First-principles data

Calculations on AlGaTi2 [Pmmm] ((001) in-plane biaxial strain of +1%) with LAK yield a calculated VBM–CBM gap of 0.00 eV.